DFT results

hexagonal MoTe2 by HSE06 => assured DOS mass md* for electrons from HSE06 1.73 m_0